compound & symmetry & method & result \\
\hline
Ba$_2$HfO$_4$ & I4/mmm, no. 139 & Boltzmann equation in the hybrid HSE06 & κ$_C$/(κ$_P$ + κ$_C$) at 300 K (phonon BTE, HSE06) 7.80 %; κ$_L$ anisotropy (max/min) at 300 K from the HSE06 phonon BTE 1.35; lattice thermal conductivity along the least conductive direction at 300 K (BTE, HSE06) 3.05 W m-1 K-1; mode-averaged phonon linewidth normalized by frequency at 300 K with the HSE06 hybrid functional 3.7 %; HSE06-BTE ⟨κ$_l$⟩ at 300 K 3.77 W m-1 K-1 \\
MgCd2ZnTe4 & I-4 & Boltzmann equation in the hybrid HSE06 & κ$_C$/(κ$_P$ + κ$_C$) at 300 K (phonon BTE, HSE06) 1.30 %; κ$_L$ anisotropy (max/min) at 300 K from the HSE06 phonon BTE 1.04; lowest principal lattice thermal conductivity κ$_{lat}$ at T = 300 K with the HSE06 hybrid functional 5.24 W m-1 K-1; mean frequency-normalised phonon linewidth at 300 K from HSE06 Boltzmann transport 1.22 %; HSE06-BTE ⟨κ$_l$⟩ at 300 K 5.38 W m-1 K-1 \\
Pr2TiO5 & Pnma & Boltzmann equation in the hybrid HSE06 & κ$_C$/(κ$_P$ + κ$_C$) at 300 K (phonon BTE, HSE06) 10.40 %; κ$_L$ anisotropy (max/min) at 300 K from the HSE06 phonon BTE 2.16; lattice thermal conductivity along the least conductive direction at 300 K (BTE, HSE06) 3.46 W m-1 K-1; mean frequency-normalised phonon linewidth at 300 K from HSE06 Boltzmann transport 2.81 %; average lattice thermal conductivity at 300 K (HSE06) 4.97 W m-1 K-1 \\
K2NiF4-type calcium orthosilicate & - & Boltzmann equation in the hybrid HSE06 & κ$_C$/(κ$_P$ + κ$_C$) at 300 K (phonon BTE, HSE06) 3.07 %; κ$_L$ anisotropy (max/min) at 300 K from the HSE06 phonon BTE 1.37; lattice thermal conductivity along the least conductive direction at 300 K (BTE, HSE06) 12.28 W m-1 K-1; mode-averaged phonon linewidth normalized by frequency at 300 K with the HSE06 hybrid functional 1.7 %; HSE06-BTE ⟨κ$_l$⟩ at 300 K 15.33 W m-1 K-1 \\
EuGd2Te4 & P2/m & Boltzmann equation in the hybrid HSE06 & κ$_C$/(κ$_P$ + κ$_C$) at 300 K (phonon BTE, HSE06) 3.57 %; mean frequency-normalised phonon linewidth at 300 K from HSE06 Boltzmann transport 1.25 % \\
chalcopyrite MgSnP$_2$ & - & Boltzmann equation in the hybrid HSE06 & κ$_C$/(κ$_P$ + κ$_C$) at 300 K (phonon BTE, HSE06) 0.63 %; HSE06 anisotropy ratio (max/min) of the lattice thermal conductivity at 300 K 1.17; lowest principal lattice thermal conductivity κ$_{lat}$ at T = 300 K with the HSE06 hybrid functional 19.2 W m-1 K-1; mode-averaged phonon linewidth normalized by frequency at 300 K with the HSE06 hybrid functional 0.7 %; HSE06-BTE ⟨κ$_l$⟩ at 300 K 20.28 W m-1 K-1 \\
CdGeAsP & I2$_1$2$_1$2$_1$, no. 24 & Boltzmann equation in the hybrid HSE06 & κ$_C$/(κ$_P$ + κ$_C$) at 300 K (phonon BTE, HSE06) 1.00 %; κ$_L$ anisotropy (max/min) at 300 K from the HSE06 phonon BTE 1.10; lattice thermal conductivity along the least conductive direction at 300 K (BTE, HSE06) 8.88 W m-1 K-1; mean frequency-normalised phonon linewidth at 300 K from HSE06 Boltzmann transport 1.00 %; average lattice thermal conductivity at 300 K (HSE06) 9.37 W m-1 K-1 \\
dolomite-type MgSn(BO$_3$)$_2$ & - & Boltzmann equation in the hybrid HSE06 & κ$_C$/(κ$_P$ + κ$_C$) at 300 K (phonon BTE, HSE06) 1.80 %; κ$_L$ anisotropy (max/min) at 300 K from the HSE06 phonon BTE 1.49; lattice thermal conductivity along the least conductive direction at 300 K (BTE, HSE06) 10.73 W m-1 K-1; mean frequency-normalised phonon linewidth at 300 K from HSE06 Boltzmann transport 0.86 %; HSE06-BTE ⟨κ$_l$⟩ at 300 K 14.21 W m-1 K-1; average lattice thermal conductivity at 300 K for a grain size of 20 nm (HSE06) 5.01 W m-1 K-1 \\